First-principles data

ωB97M-V//ωB97X-D3(BJ) gives the gas-phase reaction Ti(CH3O)2F2 + CH3OH → Ti(CH3O)3F + HF (remark: this method missed its lab check on transition metals' reaction enthalpies) a molar reaction enthalpy Δ_rH at T = 298 K of 39.2 kJ mol⁻¹, a Gibbs free energy of the products relative to the reactants at 100 °C and 1 bar of 51.0 kJ mol⁻¹, a Gibbs free energy of the products relative to the reactants at 200 °C and 1 bar of 54.4 kJ mol⁻¹, a Gibbs free energy of the products relative to the reactants at 300 °C and 1 bar of 57.8 kJ mol⁻¹ and a Gibbs free energy of the products relative to the reactants at 400 °C and 1 bar of 61.1 kJ mol⁻¹.

r2SCAN+rVV10 predicts that the reaction O-H* + GaCl3 → O-GaCl2* + HCl (first ligand exchange) on amorphous InGaZnO4 with 6.9 × 10¹⁴ OH groups/cm² (slab area 1.16 nm² per cell) (remark: one patch of a glass that a learned potential made) has a zero-point correction to the barrier height measured from the adsorbed reactants of -0.03 eV, a zero-point energy of the transition state relative to that of the isolated reactants of 0.00 eV and a ΔZPVE from isolated reactants to isolated products of -0.11 eV.

LAK on r2SCAN geometries predicts that Te-doped GaSb (F-43m, 5.5×10²⁰ cm⁻³, 3.12% of Sb sites substituted) (periodic dopant array, charge state q = 0, cell fixed to the undoped r2SCAN+rVV10 lattice, no SOC) (remark: the same calculation in HSE06 missed its lab check) has a calculated doping-induced band gap change between the host-like band edges of -0.012 eV.

RPBE//rev-vdW-DF2 gives dissociation of adsorbed BH2OC(CH3)(CHC(CH3)(O)) into adsorbed BHOC(CH3)(CHC(CH3)(O)) and an adsorbed H atom on the (100) surface of Ir (remark: not checked against measurements; a bond is so stretched that an adsorbate may be little more than its pieces; a lower, chelated state may have been missed) a reaction energy with each species adsorbed separately of -0.52 eV.

PBE0-D3(BJ)/SMD//B3LYP-D4 gives Si–H bond cleavage in SiH2(OH)-H by HF in aqueous solution (microsolvated by 3 extra waters, 1 mol/L etchant, associative route) (remark: this method missed its lab check) a Gibbs energy change ΔG for forming the prereaction complex from the separated reactants at 25 °C of 14.2 kJ mol⁻¹, a relative Gibbs energy of the intermediate adduct (25 °C, separated reactants taken as zero) of 49.8 kJ mol⁻¹, a ΔG‡ of TS2 (Si–H scission with H transfer, 25 °C) measured from the separated reactants of 56.4 kJ mol⁻¹ and a ΔG_PC relative to isolated reactants (T = 25 °C) of -71.4 kJ mol⁻¹.

binary-encounter-Bethe (BEB) theory on G0W0 levels//ωB97X-D3(BJ) predicts that gaseous TaH2F (name: fluorodihydridotantalum) (remark: not checked against measurements) has a total EI cross section (50 eV) of 7.34 Å², a total EI cross section (70 eV) of 7.61 Å², a total EI cross section (100 eV) of 7.36 Å², a total EI cross section (200 eV) of 5.90 Å², a total EI cross section (500 eV) of 3.53 Å² and a total EI cross section (1000 eV) of 2.16 Å².

DD-PBE0 on HSE06 geometries gives a Ge–Zr defect pair (GeAl–ZrAl) in 2H-AlN (charge -1, spin 1/2, about Cs symmetry, nucleus: Ge with 3 N at 1.98 to 2.00 Å and 1 Zr at 2.60 Å, part of the defect, 2.6 Å from the atom with the most spin) a nuclear quadrupole coupling constant C_Q of ⁷³Ge of 68.2 MHz and a site spin magnetisation (Voronoi-cell integration) of 0.129 electrons.

HSE06 on r2SCAN geometries gives an O atom (bonded to 2 In and 2 Zn; 3.10 Å from the defect) at an O vacancy holding two H (charge 0; as two H on metals; the missing O was bonded to 2 In and 1 Zn; nearest metals Zn at 2.0 Å, In at 2.2 Å, In at 2.5 Å, Zn at 2.7 Å and In at 3.5 Å) in amorphous oxide of In and Zn in the atomic ratio 5:1 (remark: such values missed their lab check; a learned potential made the glass; includes a lasting rearrangement of the glass) an oxygen-17 quadrupolar coupling C_Q of -3.98 MHz.

RPBE//rev-vdW-DF2 gives the dissociation of adsorbed CH3CH2I into C2H5* and I* on Ru(0001) bearing 1.3 1,5-cyclooctadiene per nm² (1.59 nm² cell, cod: 1,5-cyclooctadiene) (remark: any barrier to entering the layer is left out; further bonds break past the saddle) a TS energy vs. gas-phase reactant of 0.00 eV.

rev-vdW-DF2 on r2SCAN+rVV10 geometries predicts that one N atom on free-standing graphene with a divacancy rebuilt as three pentagons and three heptagons (remark: barely checked against measurements) has a BE at the most stable site (vs. gas-phase atom, positive if bound) of 3.92 eV, an E(adsorbed) − E(sheet) − ½E(N2), deepest site of 1.19 eV and an energy relative to an adatom on the pristine sheet, at its deepest site of -3.14 eV.

G0W0@ωB97X-D3(BJ)//ωB97X-D3(BJ) gives gaseous Si(iPr)4 (name: tetraisopropylsilane) a BE of occupied level 7 (levels counted from the highest, degeneracies grouped) of 13.8 eV, a BE of occupied level 8 (levels counted from the highest, degeneracies grouped) of 14.1 eV, a BE of occupied level 9 (levels counted from the highest, degeneracies grouped) of 14.6 eV, a BE of occupied level 10 (levels counted from the highest, degeneracies grouped) of 15.2 eV, a BE of occupied level 11 (levels counted from the highest, degeneracies grouped) of 15.6 eV and a BE of occupied level 12 (levels counted from the highest, degeneracies grouped) of 15.8 eV.

r2SCAN+rVV10 predicts that a C atom (bonded to O, and to Ga of the surface) of intact adsorbed CO on bare GaAs(110) surface (adsorption density 0.74 nm⁻²) has a C-O bond distance of 1.13 angstrom, a carbon–gallium bond distance to the surface of 2.17 angstrom and a height relative to the topmost heavy atom of the surface before adsorption of 1.3 angstrom.

r2SCAN+rVV10 predicts that Au(100) slab, initially bare, with H surface coverage of 3.0 atoms per square nanometre (1.34 nm^2 surface supercell) has a total number of ruptured back bonds in the cell of 0.

LAK on r2SCAN geometries predicts that an O atom (bonded to 2 In and 2 Ga; to 2 In and 1 Ga without the defect; 3.15 Å from the defect) at interstitial H (charge -1; as a hydroxyl; nearest metals In at 2.6 Å, In at 2.6 Å, Ga at 2.7 Å, In at 2.7 Å and Ga at 3.0 Å) in In-Ga-Zn oxide (amorphous, 3:2:1 metal atomic ratio) (remark: such values missed their lab check; a learned potential made the glass; it may ionize in a larger cell; metals trap two of the electrons, and in HSE06 such forms are almost never as stable as charge +1) has an oxygen-17 quadrupolar coupling C_Q of -2.21 MHz.

LAK on r2SCAN geometries predicts that AlSb (F-43m) with Sn on 1.56% of the Al sites (2.7×10²⁰ cm⁻³) (periodic array of neutral dopants, at the undoped r2SCAN+rVV10 lattice, no spin-orbit coupling) (remark: not checked against measurements) has a shift of the valence band maximum on doping, referenced to the host atomic cores of -0.010 eV, a valence-band-edge spectral weight after doping of 100 %, a Sn contribution to the valence band maximum of 0.5 %, a VBM spin splitting (minority − majority) of 0.004 eV, a ΔE_CBM (doped minus undoped, host cores aligned) of -0.031 eV and a remaining spectral weight at the bottom of the conduction band of 59 %.

r2SCAN+rVV10 on r2SCAN geometries gives one impact of a neutral 25 eV Ar atom on Si(100)-(2×1), with one Br on each dimer atom (incident along the normal, aimed at a point 0.1 Å from the middle of the widest gap between the top atoms, on a line that passes 1.90 Å from Si 1.2 Å below the top and 0.15 Å from Si 2.5 Å below the top, slab at 0 K) (remark: not checked against measurements; the slab is thin for this impact; not converged with the k-mesh; one trajectory, not a mean) an irreversible energy change: relaxed slab with the Ar and all ejecta at rest, over the untouched slab and the free projectile of 11.11 eV.